formula	theory	result
CH₂C(OH)CHCO on Ni(111)	rev-vdW-DF2	shortest bond from adsorbate C to surface Ni 1.89 Å; shortest bond from adsorbate O to surface Ni 1.96 Å; longest C-C bond length within the adsorbate 1.46 Å; longest C-O bond length within the adsorbate 1.37 Å
CH₃NCH₂ on the mixed aluminum/nickel-terminated NiAl (110) surface	rev-vdW-DF2	shortest bond from adsorbate C to surface Ni 1.98 Å; shortest bond from adsorbate N to surface Al 2.01 Å; C-H bond length within the adsorbate 1.10 Å; C-N bond length within the adsorbate 1.48 Å